Simulation summary

| Crystal | Space group | System | Method | Result |
|---|---|---|---|---|
| ordered GaAs$_{0.8}$Sb$_{0.2}$ | No. 82 | - | DFT-PBEsol | bulk modulus 65 GPa |
| H4NI | P4/nmm | - | DFT (LDA) | volume 12.1 Å³/atom |
| ordered Si$_{0.5}$Ge$_{0.25}$Sn$_{0.25}$ | No. 25 | neutral missing Sn atom ($\mathrm{V_{Sn}}$) (next to 2 Ge and 2 Sn), supercell size: 32 atoms | DFT-HSE06 | density of states within about 0.4 eV of the Fermi level 0.153 states/eV per atom |
| CdSe$_{3}$Zn$_{2}$ | No. 9 | (010) surface plane, slab thickness = 18.4 Å | DFT-r2SCAN | ionization energy 5.91 eV |